DFT results

ScSb(100) (Fm-3m) contact to NdSe2(100) (P2_1/c) by r2SCAN+rVV10 with HSE06 band edges (remark: this method failed a lab check: a barrier's change between two metals on one substrate; 4f levels left out) -> Schottky barrier Φn -0.09 eV, Schottky barrier Φp 0.53 eV